formula & symmetry & theory & calculated smallest direct gap [eV] \\
\hline
yttrium aluminum indium nitride YAlInN₃ & P3m1 & PBE0@PBE & 3.847 \\
SiGe & Pmma & GW (G0W0 from LDA) & 1.008 \\